Calculated properties

transition-state theory on r2SCAN+rVV10 predicts that the reaction [C4H9S]* + LaCp3 → C5H5* + [C4H9S]La(C5H5)2* (LaCp3 = tris(cyclopentadienyl)lanthanum) at a full inhibitor layer of butanethiol (bound by BuSH + OH* → C4H9S* + H2O; 3.3 per nm²) on amorphous HfO2 with 6.7 OH per nm² (1.19 nm² cell, gas at 10 Pa) (remark: not checked against measurements; an unconfirmed saddle; one patch of a glass that a learned potential made; with estimated vibrations) has an Arrhenius activation energy of the reaction from the adsorbed state at 250 °C of 1.26 eV, a log10 of the forward prefactor in s⁻¹ at 250 °C, with the adsorbed state as the initial state of 13.1, a log10 of the rate constant from the adsorbed state in s⁻¹ at 250 °C of 1.0 and a log10(forward TOF / s⁻¹) at 250 °C, without the back reaction of -2.5.